the learned potential PET-MAD (on structures that it relaxed and DFT didn't) run on pyrochlore La2Ti2O7 [Fd-3m], ion: O, by: vacancy finished: vacancy-mediated O migration barrier (MLIP) = 0.37 eV, 3D percolation barrier for oxygen vacancy hopping, computed with a machine-learning force field (MLFF) = 0.37 eV
the learned potential PET-OMat (on structures that it relaxed and DFT didn't) run on cubic cerium actinium oxide Ce2Ac2O7 [Fd-3m], ion: O, by: vacancy finished: vacancy-mediated O migration barrier (MLIP) = 0.68 eV, 3D percolation barrier for oxygen vacancy hopping, computed with a machine-learning force field (MLFF) = 0.91 eV
a learned potential (on structures that it relaxed and DFT didn't) run on trigonal barium magnesium niobate [P-3m1], ion: O, by: vacancy, directions: 1 finished: vacancy-mediated O migration barrier (MLIP) = 0.67 eV